Simulation summary

crystal	space group	method	result
KHo(SO4)2·H2O	P2_1/c	DFT (r2SCAN)	number of 3p electrons per sulfur atom in filled states 1.2; mean energy of the filled sulfur 3p states measured from the valence band edge -6.00 eV; number of 2p electrons per oxygen atom in filled states 4.9; mean energy of the filled oxygen 2p states measured from the valence band edge -2.83 eV
intermetallic Y3Pt4Sn4	Immm	DFT (r2SCAN)	intraband plasma frequency 3.73 eV; square root of the mean-square Fermi velocity 5.50 ×10⁵ m/s; ρλ 20.5 ×10⁻¹⁶ Ω m²; lowest Drude plasma frequency 2.46 eV; Drude plasma energy (maximum over directions) 4.96 eV; ρ × λ (best axis) 12.0 ×10⁻¹⁶ Ω m²